Computed values

When ordered Cd0.6Zn0.4Se0.4Te0.6 (R3m) is calculated with PET-OMAD-S (machine-learned potential), the formation energy from the elements is -0.43 eV atom⁻¹. We ran LDA on Ag2HPS4 (P1) and found that its calculated direct band gap is 1.745 eV. When VCr3B2 (Fmm2) (-0.8% uniaxial strain along [001]) is calculated with GGA-PBEsol, the lowest zone-center optical phonon frequency (negative if imaginary) is -149.8 cm^-1. We ran GGA-PBEsol on TaPd5 (Cmmm) (+0.8% (010) biaxial strain) (remark: without LO-TO splitting) and found that its highest phonon wavenumber at q = 0 (without LO–TO splitting) is 216 cm^-1.